ZrHf2Ta2Co (I-4m2) / r²SCAN (remark: doubtful) / formation energy: 0.00 eV per atom
Cd4HgTe5 (Cm) / r²SCAN / formation energy: -0.49 eV per atom
HfAuN (I4/mmm) / MACE-MPA-0 (machine-learned potential) / formation energy: -1.16 eV per atom
Nb4VIr5 intermetallic (P4/mmm, #123) / r²SCAN+SOC / formation energy: -0.58 eV per atom
Cr2Mn3Al intermetallic (P4/mmm, #123) / PET-OMat-S (machine-learned potential) / formation energy: -0.15 eV per atom
platinum tin telluride (PtSnTe) (Pca21, #29) / GGA-PBEsol / formation energy: -0.55 eV per atom
Sb6Se2Te7 (Cm, #8) / SevenNet-0+D3(BJ) (machine-learned potential) / formation energy: -0.19 eV per atom
Ti4Pd4Zn intermetallic (I4/mmm, #139) / r²SCAN / formation energy: -0.48 eV per atom